Calculated properties

## PtNiSi2 (space group Pmn21), +3% uniaxial strain along [010]
LAK results
density of states within about 0.2 eV of the Fermi level: 0.265 states/eV per atom

## intermetallic TiMo (space group Pm-3m, cubic), cell parameters taken from WMo
r²SCAN results
density of states within about 0.2 eV of the Fermi level: 1.729 states/eV per atom
mean Fermi velocity: 4.238 10⁵ m/s